First-principles data

a free-standing ZrO<sub>2</sub> slab (parent phase: non-polar orthorhombic Pbcn, orientation: (101), cation layers: 8) (indices for (a, b, c) = (5.0, 5.6, 5.2) Å, 2 H<sub>2</sub>O(ads) per 41 Å² on each side) was studied in r2SCAN+rVV10 (remark: not checked against measurements; the Pbcn crystal isn't quite a minimum; it may have no barrier to the lower form; only metastable), where its effective coordination number in cation layer 1 (counted from the surface, mean of both faces) equals 5.5, its effective coordination number in cation layer 2 (counted from the surface, mean of both faces) equals 6.2, its effective coordination number in cation layer 3 (counted from the surface, mean of both faces) equals 5.6 and its effective coordination number in cation layer 4 (counted from the surface, mean of both faces) equals 5.6. Within r2SCAN+rVV10, a free-standing (101) film of 12 cation layers cut from non-polar orthorhombic (Pbcn) Hf0.5Zr0.5O2 (indexed on a 4.9 × 5.7 × 5.2 Å cell, Hf and Zr in alternate planes, bare) (remark: not checked against measurements) is found to have an effective coordination number in cation layer 1 (counted from the face with the higher vacuum level) of 5.6, an effective coordination number in cation layer 2 (counted from the face with the higher vacuum level) of 5.8, an effective coordination number in cation layer 3 (counted from the face with the higher vacuum level) of 5.7, an effective coordination number in cation layer 4 (counted from the face with the higher vacuum level) of 5.9, an effective coordination number in cation layer 5 (counted from the face with the higher vacuum level) of 5.8 and an effective coordination number in cation layer 6 (counted from the face with the higher vacuum level) of 5.8. Within r2SCAN+rVV10, a free-standing HfO<sub>2</sub> slab (parent phase: polar orthorhombic Pca21, orientation: (111), cation layers: 3) (polarization axis c, lattice free to relax in plane, areas based on the as-cleaved geometry, adsorbate-free) (remark: not checked against measurements) is found to have an effective coordination number in cation layer 1 (counted from the polarization's positive face) of 5.8, an effective coordination number in cation layer 2 (counted from the polarization's positive face) of 6.7 and an effective coordination number in cation layer 3 (counted from the polarization's positive face) of 5.7.